PBE gives Fe incorporated on the Ni sublattice (site 1 of 2) in CoNi3Si8 (space group #65) (1 in 6) a substitution energy of -0.32 eV.

PBEsol predicts that fcc Ca (space group Fm-3m) has an electronic density of states near the Fermi level (within about 0.4 eV) of 1.168 states/eV per atom, a free-carrier plasma energy averaged over all directions of 4.099 eV and a directionally averaged resistivity–mean free path product of 11.90 10⁻¹⁶ Ω m².

PBEsol predicts that MgCdCuO3 (space group #8) has a calculated band gap of 0.00 eV.

PBE predicts that a fluorite-type CoSi2(110) slab (5.7 Å film) has an electronic density of states near the Fermi level (within about 0.2 eV) of 0.484 states/eV per atom.